First-principles data

Formula, Symmetry, Theory, Absorption cross section per unit volume of a small sphere in water from 400 to 700 nm [μm²/μm³], Absorption cross section per unit volume of a small sphere in water from 700 to 1350 nm [μm²/μm³]
Zr4ZnGa, I422, r²SCAN, 14, 4.8
SrRhZnSi2, I-4m2, r²SCAN, 20, 8.8
LaPdPtIn, P-3m1, r²SCAN, 23, 5.9
Ag2CuAl, P4mm, r²SCAN, 18, 3.0
Ta2Rh5Al, Pbam, r²SCAN, 6.7, 2.9
ScRhIn4Ga, P4/mmm, r²SCAN, 14, 4.4
LaRuGe2Si, I4mm, r²SCAN, 14, 4.3
SrCu2Sn, R-3m, r²SCAN, 27, 4.4
CaNiPd2Ga4, R-3m, r²SCAN, 22, 5.6
ScAu3Al2, P6_3/mmc, r²SCAN, 16, 4.6
Zr3CdH, Pm-3m, r²SCAN, 17, 4.1
CuAu5, C2/m, r²SCAN, 32, 0.95
Ba3Au4Al4, I-43m, r²SCAN, 23, 5.9
Ba4Nb4O11, P4/mmm, r²SCAN, 30, 22
Ge3Te4, R-3m, r²SCAN+rVV10, 8.0, 5.3
Rh2CuSn, P4/mmm, r²SCAN, 15, 5.0
IrIn6Sb2, P-62m, r²SCAN+rVV10, 12, 3.3
Ag3InSn2, Cmcm, r²SCAN, 11, 2.7
SrOs4Sb12, Im-3, r²SCAN, 5.7, 2.6
Sc5MoRu6, Immm, r²SCAN, 11, 5.5
AgZn6Al5, C2/m, r²SCAN, 6.3, 0.95
EuGaAl3, I4mm, r²SCAN, 10, 4.9
Zr3Ni4Ge4, Immm, r²SCAN, 13, 4.5
Sc2MgCSb, P4/mmm, r²SCAN, 11, 7.1
Hf4GaC2P, P-6m2, r²SCAN, 15, 5.4
La2Ni4CuSn3, P-4m2, r²SCAN, 22, 6.8
LaY6Se8, Fm-3m, r²SCAN+rVV10, 16, 31
Cu4Au, Immm, r²SCAN, 27, 1.8
Y5ScP6, C2/m, r²SCAN, 12, 4.1
Au6Bi5, Cmmm, r²SCAN, 13, 3.3
BaNi5InP2, P4/mmm, r²SCAN, 29, 7.7
Y3SnS2, P-3m1, r²SCAN, 32, 8.2